* clean TiN(100), (2,4-dimethylpentadienyl)(ethylcyclopentadienyl)ruthenium adsorbed, in-plane cell area 1.16 nm²: rev-vdW-DF2//r2SCAN+rVV10 (remark: not checked against measurements) energy of molecular adsorption, with negative values meaning bound -0.95 eV
* β-Si3N4(0001) with 6.0 × 10¹⁴ cm⁻² OH and 6.0 × 10¹⁴ cm⁻² NH, tetrakis(dimethylamido)hafnium adsorbed on a full inhibitor layer of bis(dimethylamino)dimethylsilane (bound by SiMe2(NMe2)2 + H* → SiC4H12N* + C2H7N; 2.0 per nm²), in-plane cell area 1.50 nm²: optB88-vdW//r2SCAN+rVV10 (remark: not checked against measurements; the slab has a lower form) energy of molecular adsorption, with negative values meaning bound -0.80 eV
* bare Ru(0001), dichlorodimethylsilane adsorbed, 1.01 nm² cell: rev-vdW-DF2//r2SCAN+rVV10 (remark: this method missed its lab check on desorption) energy of molecular adsorption, with negative values meaning bound -0.67 eV
* bare W(110), pentakis(dimethylamido)tantalum adsorbed, 1.13 nm² cell: rev-vdW-DF2//r2SCAN+rVV10 (remark: this method missed its lab check on desorption; the adsorbed molecule has a nearly broken bond) energy of molecular adsorption, with negative values meaning bound -2.05 eV
* a-SiO2 (4.1 OH/nm²), trichloro(cyclopentadienyl)hafnium adsorbed on a full inhibitor layer of (dimethylamino)trimethylsilane (bound by SiMe3(NMe2) + H* → SiC3H9* + C2H7N; 2.8 per nm²), less one molecule per cell,, in-plane cell area 1.45 nm²: HSE06-D3(BJ)//r2SCAN+rVV10 (remark: not checked against measurements; one patch of a glass that a learned potential made; the slab has a lower form) energy of molecular adsorption, with negative values meaning bound -0.87 eV
* a-Al2O3 (7.2 OH/nm²), trimethylgallium adsorbed on a full inhibitor layer of (dimethylamino)trimethylsilane (bound by SiMe3(NMe2) + H* → SiC3H9* + C2H7N; 2.7 per nm²), less one molecule per cell,, in-plane cell area 1.11 nm²: r2SCAN+rVV10 (remark: not checked against measurements; one patch of a glass that a learned potential made; the slab has a lower form) energy of molecular adsorption, with negative values meaning bound -1.28 eV
* amorphous TiO2 with 4.1 OH per nm², tetrakis(dimethylamido)hafnium adsorbed on a full inhibitor layer of butanethiol (bound by BuSH + OH* → C4H9S* + H2O; 2.7 per nm²), less one molecule per cell,, 1.46 nm² cell: rev-vdW-DF2//r2SCAN+rVV10 (remark: not checked against measurements; one patch of a glass that a learned potential made) energy of molecular adsorption, with negative values meaning bound -1.65 eV
* bare Cu(111) slab, tetrakis(dimethylamido)hafnium adsorbed on a full inhibitor layer of acetic acid (bound by AcOH → C2H3O2* + ½ H2; 6.7 per nm²), less one molecule per cell,, in-plane cell area 1.48 nm²: rev-vdW-DF2//r2SCAN+rVV10 (remark: not checked against measurements) energy of molecular adsorption, with negative values meaning bound -0.59 eV
* a-HfO2 (6.7 OH/nm²), MoO2Br2 adsorbed, in-plane cell area 1.19 nm²: HSE06-D3(BJ)//r2SCAN+rVV10 (remark: not checked against measurements; one patch of a glass that a learned potential made) energy of molecular adsorption, with negative values meaning bound -2.06 eV